According to DFT-PBEsol, the (101) surface of silver bismuth oxide (AgBi2O6) (P42/mnm) has a surface energy per unit area of 0.60 J/m^2.
At the DFT (r2SCAN) level, La4Y8Ni8Cu4Si20SeS3 (Pmm2) shows a compression modulus of 110 GPa.
According to r2SCAN+rVV10, the (103) surface of manganese thorium nitride (MnTh2N3) (Immm) has a work function Φ of 3.15 eV.
At the r2SCAN+rVV10 level, Zr3Ti3W4Se17S3 (P3) shows a computed bandgap of 0.00 eV.
According to r2SCANh, Ti4Sn14IrAsO40 (P-1) has an atomic volume of 11.4 A^3/atom.
According to DFT (r2SCAN), radium protactinium oxide (Ra2Pa2O7) (Cmcm) has a shear modulus of elasticity of 46 GPa and a Young's modulus of elasticity of 118 GPa.
According to DFT (r2SCAN), the Mn-Pd-Pb compound Mn2Pd5Pb (C2/m) has a maximum local magnetic moment of 4.16 Bohr magnetons, a saturation magnetisation μ_0M_s of 0.00 T, an abs(P(EF)) of 17 % and an energetic preference for ferromagnetism over the lowest-lying alternative ordering of -129 meV per magnetic atom.
At the DFT (r2SCAN) level, a (10-1)-oriented HgAl2SiO6 surface (P21/c) shows a surface energy per unit area of 0.93 J/m^2.
According to HSE06, as a correction to r2SCAN+rVV10, the (001) surface of alpha-PbO (P4/nmm) has an IP_HSE06 of 4.45 eV and a hybrid-functional (HSE06) electron affinity at the most stable facet of 2.69 eV.
At the r2SCAN+rVV10 level, a (112)-oriented Cd2GeS4 surface (I-4) (remark: from the mean of two faces 0.5 eV apart) shows a semi-local DFT ionization potential (IP) of 6.83 eV and an electron affinity (semilocal DFT) of 4.56 eV.
According to DFT (r2SCAN), the (211) surface of silver platinum oxide (AgPt2O6) (P42/mnm) has a surface energy per unit area of 1.23 J/m^2.
According to DFT (r2SCAN), the La-Ta-Ru compound LaTa2Ru3 (P6/mmm) has a net magnetic moment μ of 0.00 μB/atom.
According to r2SCAN+rVV10, Zn2BeTe3 (Cmc21) has a computed bandgap of 2.23 eV.
According to DFT (r2SCAN), calcium zinc oxide (Ca4ZnO5) (R-3m) has an atomic volume of 12.8 A^3/atom.
At the hybrid DFT (HSE06) level, Li2ZnSnSe2S2 (P21) shows a computed minimum direct band gap of 2.86 eV and a computed electronic band gap Eg with SOC included of 2.78 eV.
According to DFT (r2SCAN), the (10-13) surface of nickel gallium germanide (Ni3Ga2Ge) (P6/mmm) (without spin polarization) has a work function Φ of 4.64 eV.